DFT results

- a-InGaZnO4, O atom (neighbours Ga at 1.86 Å (which has 4 O), Ga at 1.88 Å (4 O), Zn at 2.00 Å (3 O); 3.09 Å from the defect) at an O vacancy holding one H (charge 0; as H on metal; the missing O was bonded to 1 Ga and 2 Zn; nearest metals Zn at 1.8 Å, Ga at 1.9 Å, Zn at 2.0 Å, Zn at 2.7 Å and Zn at 3.3 Å): LAK on r2SCAN geometries (remark: a learned potential made the glass; it may ionize in a larger cell; this form is never the stable one in HSE06) s-channel spin population in the atom's projector augmented-wave sphere 0.004 electrons, p contribution to the atom's net spin in its projector augmented-wave (PAW) sphere 0.040 electrons